First-principles data

[DFT (PBEsol)] AuNi2PtSc4 (space group R-3m), (11-20) surface plane, 6.8 Å film: surface energy = 1.4 J/m²
[DFT (LDA)] AlNi5 (space group Pmmn), (010) surface plane, 11.1 Å film (remark: doubtful: it includes the strain energy of another functional's geometry): surface energy = 3.4 J/m²
[mBEEF] InGa4Al (space group C2/m), (100) surface, 13.5 Å film (remark: doubtful: it includes the strain energy of another functional's geometry): surface energy = 0.5 J/m²
[DFT (r2SCAN)] IrBiO4 (space group P21/c), (001) surface, 7.3 Å film: surface energy = 0.9 J/m²
[PET-MAD-S 1.6 (machine-learned potential)] Al2AuCa (space group Cmcm), (001) surface plane, 10.5 Å film: surface energy = 1.4 J/m²
[r2SCAN+D3(BJ)] MgHg2Te3 (space group Cc), (010) surface, 6.9 Å film: surface energy = 0.4 J/m²
[DFT (r2SCAN)] Sr2CuGe2 (space group C2/m), (001) surface, 9.9 Å film: surface energy = 0.8 J/m²
[hybrid DFT (HSE06)] Al4Ni2Ru3Nb (space group Amm2), (010) surface plane, 8.4 Å film (remark: doubtful: it includes the strain energy of another functional's geometry): surface energy = 2.3 J/m²